First-principles data

tetragonal ordered Sr₂Sb₀.₅As₀.₅ in P4/mmm; PET-OMat-S (machine-learned potential); lowest optical phonon at the zone centre (negative if imaginary) 53.02 cm⁻¹
monoclinic CN₂Nb₃ in Cm; PET-OMAD-S (machine-learned potential); lowest optical phonon at the zone centre (negative if imaginary) 204.2 cm⁻¹
tetragonal Mg₂ScSn in P4/mmm, under an applied pressure of 2 GPa; HSE; lowest optical phonon at the zone centre (negative if imaginary) 150.9 cm⁻¹
orthorhombic BiLi₃Se₄ in Cmmm; HSEsol; lowest optical phonon at the zone centre (negative if imaginary) 44.03 cm⁻¹